First-principles data

compound, symmetry, case, method, net spin on all the Ga atoms [electrons], net spin on all the Li atoms [electrons], net spin on all the Mn atoms [electrons], net spin on all the N atoms [electrons]
wurtzite GaN, P6_3mc, "Li-Mn pair (Li_i–Mn_Ga), spin-5/2 center with charge 0, near-Cs symmetry", DFT-HSE06, 0.11, 0.04, 4.53, 0.32